Simulation summary

## α-Al2O3 (R-3c), Hf on Al's site next to Si on Al's site, in its lowest form at each charge
hybrid DFT (HSE06) results
remark: not checked against measurements
V_rel (q = -2, E_F = VBM): 26.4 Å^3
relaxation volume (charge state -2, electron reservoir at the CBM): 10.0 Å^3
linear strain dependence of the formation energy under in-plane biaxial tension on (001), defect charge -2, Fermi level pinned at the valence band edge: -1062 meV/%
first derivative of the defect formation energy with respect to tensile strain, [100] uniaxial stress, q = -2, Fermi level pinned at the top of the valence band: -372 meV/%

## α-quartz SiO2, Au_{Si} center, in its lowest form at each charge
HSEsol results
remark: not checked against measurements
V_rel (q = +1, E_F = VBM): 19.5 Å^3
relaxation volume (charge state +1, electron reservoir at the CBM): 36.2 Å^3

## 4H-SiC, C_{i}–Ti_{Si} pair, in its lowest form at each charge
DFT (r2SCAN) results
remark: not checked against measurements
V_rel (q = +2, E_F = VBM): 14.8 Å^3
relaxation volume (charge state +2, electron reservoir at the CBM): 15.6 Å^3
linear strain dependence of the formation energy under in-plane biaxial tension on (001), defect charge +2, Fermi level pinned at the valence band edge: -629 meV/%
dE_f/dε for uniaxial stress ∥ [100] (ε > 0 in tension, q = +2, E_F = E_VBM, min. over orientations): -273 meV/%
max ∂E_form/∂ε for [100] uniaxial stress, tension positive, maximum taken over orientations, charge state q = +2, ε_F = VBM: -209 meV/%

## monoclinic HfO2, H_{i}–S_{O} pair, in its lowest form at each charge
DFT (r2SCAN) results
remark: not checked against measurements
V_rel (q = +1, E_F = VBM): 3.9 Å^3
relaxation volume (charge state +1, electron reservoir at the CBM): 4.7 Å^3
linear strain dependence of the formation energy under in-plane biaxial tension on (001), defect charge +1, Fermi level pinned at the valence band edge: -294 meV/%
first derivative of the defect formation energy with respect to tensile strain, [100] uniaxial stress, q = +1, Fermi level pinned at the top of the valence band: 7 meV/%